First-principles data

formula & theory & result \\
\hline
CH$_{3}$CCH$_{3}$ on the Al/Cu-terminated (101) facet of the θ phase of CuAl$_{2}$ & rev-vdW-DF2 & shortest bond from adsorbate C to surface Al 1.99 Å; shortest bond from adsorbate C to surface Cu 2.07 Å; longest C-H bond length within the adsorbate 1.11 Å; longest C-C bond length within the adsorbate 1.52 Å \\
CHOH adsorbed on Al/Cu-terminated η2-CuAl(001) (axes b < c < a) & rev-vdW-DF2 & shortest bond from adsorbate C to surface Al 2.04 Å; shortest bond from adsorbate O to surface Al 2.00 Å; C-H bond length within the adsorbate 1.10 Å; C-O bond length within the adsorbate 1.55 Å; O-H bond length within the adsorbate 0.98 Å \\
CH$_{2}$CHCCH adsorbate on NiAl(100), Al-terminated & rev-vdW-DF2 & shortest bond from adsorbate C to surface Al 2.04 Å; C-H bond length within the adsorbate 1.10 Å; longest C-C bond length within the adsorbate 1.51 Å \\